Calculated properties

* molybdenum nickel silicide Mo9NiSi6 in C2, neutral Si-site vacancy (next to 9 Mo and 1 Ni), simulation box of 32 atoms: DFT-r2SCAN density of states within about 0.4 eV of the Fermi energy 0.603 states/eV per atom
* tantalum tungsten nitride TaW4N5 in Cm, neutral Ta on the W site (site 1 of 2), simulation box of 30 atoms: DFT-r2SCAN density of states within about 0.4 eV of the Fermi energy 0.421 states/eV per atom
* hafnium titanium telluride HfTiTe4 in P2/m: r²SCAN+D3(BJ) (remark: doubtful) density of states within about 0.4 eV of the Fermi energy 0.349 states/eV per atom
* Sc4RhPt2Pd intermetallic in R-3m, Al substituting for Pt, site fraction 1/8: DFT-r2SCAN density of states within about 0.4 eV of the Fermi energy 0.546 states/eV per atom
* zirconium tin selenide ZrSn3Se8 in P2/m, Al substituting for Sn (site 1 of 2), site fraction 1/9: r²SCAN+D3(BJ) density of states within about 0.4 eV of the Fermi energy 0.388 states/eV per atom
* Ag3Cu4 in R3, neutral Cu vacancy (site 1 of 2), 28-atom cell: DFT-r2SCAN density of states within about 0.4 eV of the Fermi energy 0.278 states/eV per atom
* ZrPdIn5 intermetallic in P4/mmm, Ni substituting for Pd, 16.7% Ni doping: DFT-HSE06 density of states within about 0.4 eV of the Fermi energy 0.398 states/eV per atom
* V2ZnN in P63/mmc, neutral V vacancy, 32-atom cell: WC density of states within about 0.4 eV of the Fermi energy 0.661 states/eV per atom
* Pt5S2Se3Te5 in P3m1, Sb substituting for Te (site 4 of 5), site fraction 1/15: optB88-vdW density of states within about 0.4 eV of the Fermi energy 0.304 states/eV per atom
* TaWS2Se2 in R3m, Cl substituting for Se (next to 3 W), site fraction 1/8: HSE06+D3(BJ) (remark: doubtful: the average over energy may be far from the value at the Fermi level itself, and can even change the other way) density of states within about 0.4 eV of the Fermi energy 0.238 states/eV per atom
* La3Pd4 intermetallic in R-3, Ba substituting for La, site fraction 1/12: DFT-r2SCAN density of states within about 0.4 eV of the Fermi energy 0.543 states/eV per atom
* Ca2Pt3InGa4 in C222, Ge substituting for Ga (site 1 of 3), 1 in 12: vdW-DF3-opt2 density of states within about 0.4 eV of the Fermi energy 0.455 states/eV per atom
* Ba-122 (BaFe2As2), Ca substituting for Ba, site fraction 1/5: DFT-PBEsol density of states within about 0.4 eV of the Fermi energy 0.811 states/eV per atom
* HfRhAs in Pnma: HISS density of states within about 0.4 eV of the Fermi energy 0.118 states/eV per atom
* Ca2Pd3AuSi4 in P-4m2, neutral Pd vacancy (site 3 of 3), 40-atom cell: r²SCAN+SOC density of states within about 0.4 eV of the Fermi energy 0.446 states/eV per atom
* AgSn5 intermetallic in Fmmm, In substituting for Ag, site fraction 1/4: DFT-PBEsol density of states within about 0.4 eV of the Fermi energy 0.484 states/eV per atom
* Y2TeSe in P4mm, Br substituting for Te, site fraction 1/8: r²SCAN+SOC density of states within about 0.4 eV of the Fermi energy 0.470 states/eV per atom
* Y6GeTe3Se2 in C2/m, Cl substituting for Te (site 1 of 2), site fraction 1/9: DFT-HSE06 density of states within about 0.4 eV of the Fermi energy 0.337 states/eV per atom
* Ti2Pt2Pd intermetallic in P4/mbm: DFT (LDA) density of states within about 0.4 eV of the Fermi energy 0.783 states/eV per atom
* AuAg7 intermetallic in Fm-3m: DFT-r2SCAN density of states within about 0.4 eV of the Fermi energy 0.258 states/eV per atom
* WPd6Zn intermetallic in P4/mmm, neutral Pd on the W site, simulation box of 32 atoms: DFT-PBEsol density of states within about 0.4 eV of the Fermi energy 0.676 states/eV per atom
* cobalt boride Co2B in I4/mcm, P substituting for B, 25% P doping: MGGAC density of states within about 0.4 eV of the Fermi energy 0.690 states/eV per atom, degree of spin polarisation around E_F -58.77 %, total spin magnetic moment of the cell 10.1 μB, maximum local spin moment 1.369 μB
* Ca2MgAg3Al4 intermetallic in P-4m2: mBEEF density of states within about 0.4 eV of the Fermi energy 0.478 states/eV per atom
* Ni2AuIn2 intermetallic in P3m1, Pt substituting for Au (6-fold site), site fraction 1/6: DFT-r2SCAN density of states within about 0.4 eV of the Fermi energy 0.556 states/eV per atom
* Ta2RuCo5 in Cmmm, Ni substituting for Ru, 1 in 4: HSE12s density of states within about 0.4 eV of the Fermi energy 0.271 states/eV per atom
* Ti3C2Si MAX phase: rMS-RPBEl density of states within about 0.4 eV of the Fermi energy 0.296 states/eV per atom
* rock-salt TiN in Fm-3m: OFR2 density of states within about 0.4 eV of the Fermi energy 0.421 states/eV per atom
* Ti8AlSb2 in C2/m: MS-PBEl density of states within about 0.4 eV of the Fermi energy 1.016 states/eV per atom
* Cr3Si-type Nb3Si, Sn substituting for Si, site fraction 1/8: DFT-r2SCAN density of states within about 0.4 eV of the Fermi energy 1.009 states/eV per atom
* FeMnAl2 intermetallic in P4/mmm, Ni substituting for Fe, site fraction 1/8: DFT-r2SCAN (remark: doubtful) density of states within about 0.4 eV of the Fermi energy 0.513 states/eV per atom, degree of spin polarisation around E_F -37.27 %, total spin magnetic moment of the cell 23.53 μB, maximum local spin moment 3.229 μB
* Fe2Bi5O12 in P-1: DFT-r2SCAN (remark: not the ground state) density of states within about 0.4 eV of the Fermi energy 0.226 states/eV per atom, degree of spin polarisation around E_F -21.77 %, maximum local spin moment 2.010 μB
* Sn3Ge3Si in Cm: mBEEF density of states within about 0.4 eV of the Fermi energy 0.043 states/eV per atom